Simulation summary

Within harmonic transition-state theory on optB88-vdW//rev-vdW-DF2, the reaction Sc(N(CH3)2)3* → Sc(CH3NCH2)(N(CH3)2)2* + H* on Al/Sc-terminated Al3Sc(111) precovered with 15.3 Al per nm² (2.03 nm² cell) (remark: the same calculation in rev-vdW-DF2 missed its lab check on clean surfaces' barriers; the surface itself rearranges; an adsorbed state may be short-lived; the barrier may be far too high, as the path may not begin at the reactant's lowest pose; only an estimate, as no saddle converged; may be too fast, as any rise to the separated fragments isn't counted) is found to have a log10 of the forward rate constant in s⁻¹ at 200 °C of 0.4, a log10 of the forward rate constant in s⁻¹ at 300 °C of 2.5 and a log10 of the forward rate constant in s⁻¹ at 400 °C of 4.1. Within harmonic transition-state theory on r2SCAN+rVV10//rev-vdW-DF2, the reaction Ir(Me-amd)(CO)2* → Ir(CO)2* + Me-amd* on Ir(111) precovered with 23.0 B per nm² (1.61 nm² cell, Me-amd: N,N'-dimethylacetamidinate) (remark: the same calculation in rev-vdW-DF2 missed its lab check on clean surfaces' barriers; the layer has a lower arrangement that the search missed; the barrier may be far too high, as the path may not begin at the reactant's lowest pose; the search may have missed a lower arrangement of the layer; DFT didn't follow the whole path; may be too fast, as any rise to the separated fragments isn't counted) is found to have a log10 of the forward rate constant in s⁻¹ at 200 °C of 0.8, a log10 of the forward rate constant in s⁻¹ at 300 °C of 2.9, a log10 of the forward rate constant in s⁻¹ at 400 °C of 4.4 and a reactive sticking coefficient at 300 °C (log10) of 0.0. the reaction CH3OH* → CH3* + OH* on Mo(110) precovered with 1.1 PhMe per nm² (1.75 nm² cell) was studied in harmonic transition-state theory on rev-vdW-DF2 (remark: this method missed its lab check on clean surfaces' barriers), where its log10 of the forward rate constant in s⁻¹ at 200 °C equals 4.7, its log10 of the forward rate constant in s⁻¹ at 300 °C equals 6.2, its log10 of the forward rate constant in s⁻¹ at 400 °C equals 7.3 and its log10 of the reverse rate coefficient in s⁻¹ per surface site at 300 °C, for unit coverages of the reacting species equals -11.1. Within harmonic transition-state theory on optB88-vdW//rev-vdW-DF2, the reaction RhCp(CO)2* → Rh(cyclo[CCHCHCHCH])(CO)2* + H* on Rh(100) (remark: the same calculation in rev-vdW-DF2 missed its lab check on barriers; an adsorbate's ring lies on the surface, and has nearly left its metal) is found to have a log10 of the forward rate constant in s⁻¹ at 200 °C of 8.6, a log10 of the forward rate constant in s⁻¹ at 300 °C of 9.4, a log10 of the forward rate constant in s⁻¹ at 400 °C of 10.0 and a log10 of the reverse rate coefficient in s⁻¹ per surface site at 300 °C, for unit coverages of the reacting species of 2.8.